Computed values

Si: the Si(001) surface with 1 F, 1 Ge and 1 H added, and 1 Si removed, structure d51eda by PBEsol → E − E_initial -3.66 eV
Ge: germanium with 1 F and 1 Ge added, in charge state +1, structure 341dff by PBEsol → E − E_initial -1.29 eV
Al2O3: α-Al2O3 with 1 Al, 1 F and 2 N added, and 3 O removed, in charge state +2, structure 069a96 by PBEsol → E − E_initial -2.76 eV
SiO2: α-quartz with 1 Al, 1 N and 1 H added, and 2 O and 1 Si removed, in charge state +2, structure c3ee16 by PBEsol → E − E_initial 0.11 eV
HfO2: polar orthorhombic HfO2 with 1 H added, in charge state +1, structure 88b0ec by PBEsol → E − E_initial -0.67 eV
SiC: 4H-SiC with 1 N and 1 H added, structure fb60a1 by DFT-r2SCAN → E − E_initial -1.11 eV
GaSb: GaSb with 2 Si added, and 1 Ga and 2 Sb removed, in charge state −2, structure 02570c by PBEsol → E − E_initial -0.02 eV
InSe: monolayer InSe with 1 Au and 2 O added, and 1 Se removed, structure 1f8083 by DFT-r2SCAN → E − E_initial -3.00 eV
InP: InP with 1 Si and 2 H added, and 2 In removed, structure ebbe8b by DFT-r2SCAN → E − E_initial -1.64 eV
MgO: MgO with 1 C, 1 O and 3 H added, and 1 Mg removed, in charge state +1, structure fbb2d2 by PBEsol → E − E_initial 0.55 eV
AlN: AlN with 1 C, 1 Sc and 3 H added, and 1 Al removed, structure 2a212d by PBEsol → E − E_initial -0.53 eV
TiN: the TiN(001) surface with 1 N, 1 O and 2 H added, structure 42b232 by PBEsol → E − E_initial -2.15 eV